cubic SiC (3C, F-43m) doped with 7.6×10²⁰ cm⁻³ P (1.56% of the Si sites), non-SOC calculation, ordered array of neutral impurities, host at its undoped r2SCAN lattice constants
functional: LAK on r2SCAN geometries
remark: the same calculation in HSE06 missed its lab check
electron optical mass (pristine host, rigid-band model, same carrier concentration): 0.352 mₑ
bare plasma energy for the same number of electrons in the rigid bands of the undoped host: 1.72 eV

P-4m2 phase of Si3Ge with arsenic substituted for 1.56% of its germanium atoms (1.9×10²⁰ dopants per cm³), ordered alloy, neutral dopants in a periodic supercell, undoped r2SCAN lattice parameters, without SOC
functional: r2SCAN meta-GGA
remark: the same calculation in HSE06 missed its lab check; the sampled k-points may miss some valleys
Drude effective mass of the pure host with as many conduction electrons on a homogeneous positive background: 0.451 mₑ
unscreened free-carrier plasma energy of the undoped crystal with as many electrons and a uniform neutralising background: 0.759 eV